monoclinic ZrO<sub>2</sub> (P2<sub>1</sub>/c, monoclinic), Ge on the Zr site complexed with Sr on the Zr site, charge -2, atom: O with 1 Ge at 1.81 Å, 1 Zr at 2.10 Å and 1 Sr at 2.39 Å, 1.8 Å from the defect / HSE06 ΔSCF on r2SCAN geometries (remark: such values missed their lab check) / core-level O 1s binding-energy shift (relative to the same site in the perfect crystal): -0.58 eV / core-level O 1s binding-energy shift (relative to the mean over O's sites in the perfect crystal): -0.83 eV
hydroxylated rutile SnO2(110), with 4.7 terminal OH and 4.7 bridging OH per nm², O atom (in C2F3O2; bonded to C, and to Sn of the surface) of the adsorbed product of the step OH* + CF3COOH → O2CCF3* + H2O, coverage 0.78 per nm² / r2SCAN ΔSCF on r2SCAN+rVV10 geometries (remark: not checked against measurements; the product may have lower forms) / core-level O 1s binding-energy shift (relative to O bonded to C in gaseous CF3COOH): -1.87 eV / initial-state part of the O 1s shift (relative to O bonded to C in gaseous CF3COOH): 0.02 eV / final-state (screening) part of the O 1s shift (relative to O bonded to C in gaseous CF3COOH): -1.89 eV
amorphous In-Ga-Zn-O (In:Ga:Zn = 3:1:1), O atom (neighbours Zn at 1.85 Å (which has 4 O), Zn at 1.95 Å (4 O), In at 2.15 Å (5 O); 2.55 Å from the defect) at interstitial H (charge -1; as H on metal; nearest metals Zn at 1.6 Å, In at 1.9 Å, In at 2.3 Å, Zn at 3.0 Å and Zn at 3.5 Å) / HSE06 ΔSCF on r2SCAN geometries (remark: not checked against measurements; a learned potential made the glass; usually not the lowest form at this charge; without the cell's charged background, about 0.2 eV higher per unit of positive charge) / core-level O 1s binding-energy shift (relative to its element's mean in the defect-free film): -1.21 eV
amorphous phase of InGaZnO<sub>4</sub> (3 K/ps quench), O atom (neighbours Ga at 1.85 Å (which has 4 O), Zn at 1.90 Å (3 O), In at 2.15 Å (5 O); 2.75 Å from the defect) at an O vacancy holding one H (charge +1; as H on metal; the missing O was bonded to 1 In, 1 Ga and 1 Zn; nearest metals Ga at 1.9 Å, Zn at 1.9 Å, In at 2.2 Å, Ga at 3.5 Å and Ga at 3.5 Å) / r2SCAN ΔSCF (remark: not checked against measurements; a learned potential made the glass; without the cell's charged background, about 0.2 eV higher per unit of positive charge) / core-level O 1s binding-energy shift (relative to its element's mean in the defect-free film): 0.36 eV
monoclinic HfO<sub>2</sub>(-111) hydroxylated to 2.3 bridged and 2.3 terminal OH groups/nm², O atom (bonded to C and Si; accepting an H bond from O) of intact adsorbed (3-aminopropyl)triethoxysilane, adsorption density 0.76 nm⁻² / HSE06 ΔSCF on r2SCAN+rVV10 geometries (remark: not checked against measurements; partly dissociated, with a bond stretched by over 18%; a bond of the surface opens) / core-level O 1s binding-energy shift (relative to O bonded to C and Si in gaseous APTES): -0.43 eV
HfO2 on In-terminated InAs(001), O atom (bonded to 1 Si at 1.68 Å and 2 Hf at 2.15 to 2.40 Å; bonded to the added Si; 1.3 Å into the amorphous HfO2 from the interface) at an In dangling bond (backed by two As and one O) with Si in place of the In (charge +1; spin moment 1 μB; 0.1 Å into the InAs from the interface) in a stack / PBEsol ΔSCF on HSE06 geometries (remark: atoms' shifts narrowly missed their lab check; one small model of the interface; the mean of any spin-split line) / core-level O 1s binding-energy shift (relative to the mean line inside the amorphous HfO2 without the defect): 0.58 eV
amorphous In-Ga-Zn-O (In:Ga:Zn = 3:2:1), O atom (of a hydroxyl; neighbours Ga at 1.91 Å (which has 4 O), In at 2.34 Å (6 O); H at 0.972 Å; 0.97 Å from the defect) at an O vacancy holding two H (charge +2; as one H on metal and a hydroxyl; the missing O was bonded to 2 In and 1 Ga; nearest metals In at 2.0 Å, In at 2.1 Å, Ga at 2.8 Å, Ga at 3.0 Å and Ga at 3.4 Å) / HSE06 ΔSCF on r2SCAN geometries (remark: a learned potential made the glass; without the cell's charged background, about 0.2 eV higher per unit of positive charge) / core-level O 1s binding-energy shift (relative to its element's mean in the defect-free film): 2.03 eV
hexagonal La<sub>2</sub>O<sub>3</sub>, Bi on the La site, charge +2, on the O site with 4 La at 2.37 to 2.45 Å, atom: O with 1 Bi at 2.21 Å and 5 La at 2.65 to 3.25 Å, 2.2 Å from the defect / HSE06 ΔSCF on r2SCAN geometries (remark: such values missed their lab check) / core-level O 1s binding-energy shift (relative to the same site in the perfect crystal): 0.95 eV / core-level O 1s binding-energy shift (relative to the mean over O's sites in the perfect crystal): 0.69 eV
α-cristobalite SiO2(101) with 4.9 single silanols per nm², O atom (in C5H14OSbSeSi; bonded to C and Sb; accepting an H bond from O) of the adsorbed product of the step O-Sb(OEt)2* + Se(SiMe3)2 → O-Sb(OEt)(Se(SiMe3))* + SiMe3(OEt) (earlier: Sb(OEt)3 binds at O-H and loses OEt as EtOH), coverage 0.61 per nm² / PBEsol ΔSCF on r2SCAN+rVV10 geometries (remark: not checked against measurements; the product may have lower forms; less sure, as electrons probably drifted into a level that the hole pulls down) / core-level O 1s binding-energy shift (relative to O bonded to C and Sb in gaseous Sb(OEt)3): 0.19 eV
amorphous In<sub>3</sub>GaZn<sub>2</sub>O<sub>8</sub> with an amorphous HfO<sub>2</sub> overlayer, O atom (bonded to 3 Hf at 2.13 to 2.23 Å; 2.4 Å from the defect's centre; 2.5 Å into the amorphous HfO2 from the interface) at an O vacancy (charge 0; 0.4 Å into the amorphous HfO2 from the interface) in a stack / r2SCAN ΔSCF on HSE06 geometries (remark: atoms' shifts narrowly missed their lab check; one small model of the interface) / core-level O 1s binding-energy shift (relative to the mean line inside the amorphous HfO2 without the defect): -0.09 eV
amorphous InGaZnO<sub>4</sub> with an amorphous Al<sub>2</sub>O<sub>3</sub> overlayer, O atom (bonded to 1 S at 1.67 Å, 1 Al at 2.01 Å and 1 In at 2.06 Å; bonded to the added S; 1.7 Å into the amorphous InGaZnO4 from the interface) at an O vacancy with added S (charge +2; 1.6 Å into the amorphous InGaZnO4 from the interface) in a stack / r2SCAN ΔSCF on HSE06 geometries (remark: atoms' shifts narrowly missed their lab check; one small model of the interface) / core-level O 1s binding-energy shift (relative to the mean line inside the amorphous InGaZnO4 without the defect): 2.17 eV
non-crystalline In-Ga oxide of metal composition In:Ga = 1:5, O atom (neighbours Ga at 1.83 Å (which has 4 O), Ga at 1.84 Å (5 O), Ga at 2.02 Å (5 O)), undefected host, quenched structure no. 4 / r2SCAN ΔSCF (remark: not checked against measurements; a learned potential made the glass) / core-level O 1s binding-energy shift (relative to its element's mean in the defect-free film): -0.01 eV
α-Al<sub>2</sub>O<sub>3</sub>(0001) after hydroxylation, with 5.1 OH/nm² in terminal and 5.1 OH/nm² in bridging positions, O atom (bonded to H and C, and to Al of the surface; donating an H bond to O) of intact adsorbed EtOH, adsorption density 0.73 nm⁻² / r2SCAN ΔSCF on r2SCAN+rVV10 geometries (remark: not checked against measurements; a bond of the surface opens) / core-level O 1s binding-energy shift (relative to O bonded to H and C in gaseous EtOH): 1.18 eV / initial-state part of the O 1s shift (relative to O bonded to H and C in gaseous EtOH): 2.70 eV / final-state (screening) part of the O 1s shift (relative to O bonded to H and C in gaseous EtOH): -1.52 eV
amorphous Ga-Zn oxide (Ga:Zn = 5:1), O atom (neighbours Ga at 1.82 Å (which has 4 O), Ga at 1.95 Å (5 O), Ga at 1.96 Å (4 O); 3.38 Å from the defect) at an O vacancy holding one H (charge -1; as H on metal; the missing O was bonded to 2 Ga and 1 Zn; nearest metals Ga at 1.6 Å, Ga at 1.6 Å, Zn at 2.3 Å, Ga at 2.9 Å and Ga at 3.1 Å) / HSE06 ΔSCF on r2SCAN geometries (remark: not checked against measurements; a learned potential made the glass; metals trap two of the electrons; without the cell's charged background, about 0.2 eV higher per unit of positive charge) / core-level O 1s binding-energy shift (relative to its element's mean in the defect-free film): -0.10 eV
Si<sub>4</sub>O<sub>5</sub>N<sub>2</sub> film on the Si(001) substrate, O atom (bonded to 2 Si at 1.68 Å with an angle of 145°; 3.7 Å from the defect's centre; 2.7 Å into the amorphous Si4O5N2 from the other interface) at interstitial H (charge +1; 4.9 Å into the amorphous Si4O5N2 from the interface) in a stack / HSE06 ΔSCF (remark: atoms' shifts narrowly missed their lab check; one small model of the interface) / core-level O 1s binding-energy shift (relative to the mean line inside the amorphous Si4O5N2 without the defect): 0.65 eV
hydroxylated wurtzite ZnO(10-10) (OH_t 3.0 nm⁻², OH_br 3.0 nm⁻², H<sub>2</sub>O 3.0 nm⁻²), O atom (in CHO2; bonded to C; accepting 2 H bonds from O) of reacted HCOOH (split into CHO2 (on Zn) and H (on O)), adsorption density 0.75 nm⁻² / PBEsol ΔSCF on r2SCAN+rVV10 geometries (remark: not checked against measurements; other products may be lower) / core-level O 1s binding-energy shift (relative to O bonded to C in gaseous HCOOH): -2.34 eV
C-type (bixbyite) In<sub>2</sub>O<sub>3</sub>(111) without adsorbates, O atom (bonded to O and In of the surface) of adsorbed atomic O, adsorption density 0.56 nm⁻² / PBEsol ΔSCF on r2SCAN+rVV10 geometries (remark: not checked against measurements; a bond of the surface opens) / core-level O 1s binding-energy shift (relative to O bonded to 2 H in gaseous H2O): -4.00 eV
non-crystalline In-Ga oxide of metal composition In:Ga = 1:2, O atom (of a hydroxyl; neighbours Ga at 1.96 Å (which has 5 O), In at 2.18 Å (6 O), In at 2.60 Å (4 O); H at 0.979 Å; 0.98 Å from the defect) at interstitial H (charge -1; as a hydroxyl; nearest metals Ga at 2.5 Å, In at 2.7 Å, Ga at 3.1 Å, In at 3.2 Å and Ga at 3.2 Å) / LAK ΔSCF on r2SCAN geometries (remark: a learned potential made the glass; the structure isn't a minimum in HSE06; metals trap two of the electrons, and in HSE06 such forms are almost never as stable as charge +1; includes a lasting rearrangement of the glass; without the cell's charged background, about 0.2 eV higher per unit of positive charge) / core-level O 1s binding-energy shift (relative to its element's mean in the defect-free film): 0.84 eV
non-crystalline In-Ga oxide of metal composition In:Ga = 2:1, O atom (neighbours Ga at 1.80 Å (which has 4 O), Ga at 1.85 Å (4 O), In at 2.24 Å (6 O); 1.92 Å from the defect) at an O vacancy (charge +2; the missing O was bonded to 3 Ga; nearest metals Ga at 2.2 Å, Ga at 2.5 Å, Ga at 2.6 Å, Ga at 2.8 Å and Ga at 3.1 Å) / LAK ΔSCF on r2SCAN geometries (remark: not checked against measurements; a learned potential made the glass; the structure isn't a minimum in HSE06; without the cell's charged background, about 0.2 eV higher per unit of positive charge) / core-level O 1s binding-energy shift (relative to its element's mean in the defect-free film): 0.62 eV
amorphous In-Ga-Zn-O (In:Ga:Zn = 10:1:1), O atom (of those within 4 Å) whose 1s level changes most at interstitial H (charge -1) / r2SCAN ΔSCF (remark: not checked against measurements; a learned potential made the glass; without the cell's charged background, about 0.2 eV higher per unit of positive charge; some sites aren't minima in HSE06; some sites include a lasting rearrangement of the glass; most sites probably have a lower form) / core-level O 1s binding-energy shift (relative to its element's mean in the defect-free film, mean over 28 sites): -0.12 eV / core-level O 1s binding-energy shift (relative to its element's mean in the defect-free film, lowest of 28 sites): -0.83 eV / core-level O 1s binding-energy shift (relative to its element's mean in the defect-free film, highest of 28 sites): 0.77 eV / core-level O 1s binding-energy shift (relative to its element's mean in the defect-free film, mean over the 10 sites where it's bonded to 3 In): -0.51 eV / core-level O 1s binding-energy shift (relative to its element's mean in the defect-free film, mean over the 6 sites where it's bonded to 3 In and 1 Ga): 0.24 eV / core-level O 1s binding-energy shift (relative to its element's mean in the defect-free film, mean over the 4 sites where it's bonded to 4 In): 0.19 eV
amorphous Al2O3 on amorphous InGaZn4O7, O atom (bonded to 3 Al at 1.77 to 1.94 Å; 4.7 Å from the defect's centre; 3.6 Å into the amorphous Al2O3 from the interface) at an O vacancy with added 2 H (charge +4; 0.1 Å into the amorphous InGaZn4O7 from the interface) in a stack / PBEsol ΔSCF on HSE06 geometries (remark: atoms' shifts narrowly missed their lab check; one small model of the interface; includes a wider rearrangement of the stack; the passivant doesn't stay bonded at the defect) / core-level O 1s binding-energy shift (relative to the mean line inside the amorphous Al2O3 without the defect): 0.76 eV / initial-state part of the O 1s shift (relative to the mean line inside the amorphous Al2O3 without the defect): 0.81 eV / final-state (screening) part of the O 1s shift (relative to the mean line inside the amorphous Al2O3 without the defect): -0.05 eV
SiO<sub>2</sub> film on the Si(001) substrate, O atom (bonded to 2 Si at 1.63 Å with an angle of 128°; 1.5 Å from the defect's centre; 1.8 Å into the amorphous SiO2 from the interface) at a regular Si-Si bond with added 2 F (charge 0; 1.1 Å into the amorphous SiO2 from the interface) in a stack / PBEsol ΔSCF on HSE06 geometries (remark: atoms' shifts narrowly missed their lab check; one small model of the interface; atoms move off their sites) / core-level O 1s binding-energy shift (relative to the mean line inside the amorphous SiO2 without the defect): -0.30 eV / initial-state part of the O 1s shift (relative to the mean line inside the amorphous SiO2 without the defect): 0.03 eV / final-state (screening) part of the O 1s shift (relative to the mean line inside the amorphous SiO2 without the defect): -0.33 eV
C-type Sc<sub>2</sub>O<sub>3</sub>, Zr on the Sc site complexed with a Sc-site vacancy, charge -2, on the Sc site with 6 O at 2.12 Å and the Sc site with 6 O at 2.08 to 2.16 Å, atom: O with 3 Sc at 1.97 to 2.08 Å, 2.4 Å from the defect / HSE06 ΔSCF on r2SCAN geometries (remark: such values missed their lab check) / core-level O 1s binding-energy shift (relative to the perfect crystal): -1.28 eV
alpha-quartz GeO2 (P3121), N on O's site next to N on O's site, charge 0, atom: O with 2 Ge at 1.77 Å, 2.4 Å from the defect / PBEsol ΔSCF on r2SCAN geometries (remark: such values missed their lab check) / core-level O 1s binding-energy shift (relative to the perfect crystal): 0.13 eV
non-crystalline In-Ga oxide of metal composition In:Ga = 1:1, O atom (of a hydroxyl; neighbours Ga at 1.95 Å (which has 5 O), In at 2.16 Å (5 O); H at 0.975 Å; 0.98 Å from the defect) at interstitial H (charge +1; as a hydroxyl; nearest metals Ga at 2.4 Å, Ga at 2.4 Å, In at 2.8 Å, In at 2.9 Å and Ga at 3.0 Å) / LAK ΔSCF on r2SCAN geometries (remark: a learned potential made the glass; includes a lasting rearrangement of the glass; without the cell's charged background, about 0.2 eV higher per unit of positive charge) / core-level O 1s binding-energy shift (relative to its element's mean in the defect-free film): 1.31 eV
amorphous In-Ga-Zn-O (In:Ga:Zn = 1:3:2), O atom (of a hydroxyl; neighbours Ga at 2.02 Å (which has 3 O), Zn at 2.03 Å (5 O), Ga at 2.12 Å (5 O); H at 0.997 Å; 1.0 Å from the defect) at interstitial H (charge -1; as a hydroxyl; nearest metals Ga at 2.5 Å, Zn at 2.5 Å, Zn at 2.6 Å, Ga at 2.7 Å and In at 2.9 Å) / LAK ΔSCF on r2SCAN geometries (remark: a learned potential made the glass; metals trap two of the electrons, and in HSE06 such forms are almost never as stable as charge +1; includes a lasting rearrangement of the glass; without the cell's charged background, about 0.2 eV higher per unit of positive charge) / core-level O 1s binding-energy shift (relative to its element's mean in the defect-free film): 0.47 eV
Ge(100)-2×1 surface saturated with H–Ge–Ge–OH dimers, all oriented the same way within a row, O atom (in C5H2F6O2; bonded to C, and to Ge of the surface; accepting an H bond from O) of reacted hexafluoroacetylacetone (enol) (turned into C5H3F6O3 (with OH from the slab, on Ge)), adsorption density 0.78 nm⁻² / HSE06 ΔSCF on r2SCAN+rVV10 geometries (remark: not checked against measurements; other products may be lower) / core-level O 1s binding-energy shift (relative to O bonded to C in gaseous Hhfac): -2.57 eV
AlN(0001), with OH on three in four of the top Al atoms and H2O on the rest, O atom (in C2H3O2; bonded to C; accepting 2 H bonds from O) of reacted acetic acid (split into C2H3O2 (on Al) and H (on O)), coverage 1.00 per nm² / PBEsol ΔSCF on r2SCAN+rVV10 geometries (remark: not checked against measurements; the slab has an unscreened polarization field; the surface is metastable, as it has a lower form; other products may be lower) / core-level O 1s binding-energy shift (relative to O bonded to C in gaseous AcOH): -1.23 eV
amorphous InGa<sub>3</sub>Zn<sub>2</sub>O<sub>8</sub> with an amorphous HfO<sub>2</sub> overlayer, O atom (bonded to 1 N at 1.49 Å, 1 Ga at 1.91 Å and 1 Zn at 2.19 Å; bonded to the added N; 6.0 Å into the amorphous InGa3Zn2O8 from the other interface) at an O vacancy with added N (charge +1; 6.7 Å into the amorphous InGa3Zn2O8 from the interface) in a stack / r2SCAN ΔSCF on HSE06 geometries (remark: atoms' shifts narrowly missed their lab check; one small model of the interface; includes a wider rearrangement of the stack) / core-level O 1s binding-energy shift (relative to the same atom without the defect): 2.03 eV
pristine Ta(110), O atom (in C5MoO5; bonded to C, and to 3 Ta of the surface; one of 3 alike) of the adsorbed product of the step Mo(CO)6 → Mo(CO)5* + CO*, adsorption density 0.81 nm⁻² / PBEsol ΔSCF on r2SCAN+rVV10 geometries (remark: not checked against measurements; the product may have lower forms) / core-level O 1s binding-energy shift (relative to O bonded to C in gaseous hexacarbonylmolybdenum, after adding the adsorbate-free surface's work function): -2.61 eV
HfO<sub>2</sub> on SiO<sub>2</sub>/Si(110), O atom (bonded to 3 Hf at 2.01 to 2.15 Å; 1.7 Å from the defect's centre; 0.8 Å into the amorphous HfO2 from the SiO2/HfO2 interface nearest the channel's upper face) at an O vacancy (charge +2; 0.6 Å into the amorphous SiO2 from the SiO2/HfO2 interface nearest the channel's upper face) in a stack / HSE06 ΔSCF (remark: atoms' shifts narrowly missed their lab check; one small model of the interface; includes a wider rearrangement of the stack; includes this model's interface dipole) / core-level O 1s binding-energy shift (relative to the mean line inside the amorphous SiO2 on the channel's upper face without the defect): -0.55 eV
amorphous In-Ga-Zn-O (In:Ga:Zn = 2:3:1), hydroxyl's O at interstitial H (charge -1; with two electrons trapped on metals) / r2SCAN ΔSCF (remark: a learned potential made the glass; without the cell's charged background, about 0.2 eV higher per unit of positive charge; some sites may ionize in a larger cell; some sites aren't minima in HSE06; some sites include a lasting rearrangement of the glass; most sites are probably less stable than at charge +1) / core-level O 1s binding-energy shift (relative to its element's mean in the defect-free film, mean over 34 sites): 0.91 eV / core-level O 1s binding-energy shift (relative to its element's mean in the defect-free film, lowest of 34 sites): -0.06 eV / core-level O 1s binding-energy shift (relative to its element's mean in the defect-free film, highest of 34 sites): 2.27 eV / core-level O 1s binding-energy shift (relative to its element's mean in the defect-free film, mean over the 3 sites where it's bonded to 2 Ga): 1.25 eV / core-level O 1s binding-energy shift (relative to its element's mean in the defect-free film, mean over the 6 sites where it's bonded to 2 In and 1 Ga): 1.42 eV / core-level O 1s binding-energy shift (relative to its element's mean in the defect-free film, mean over the 4 sites where it's bonded to 2 In and 1 Zn): 0.65 eV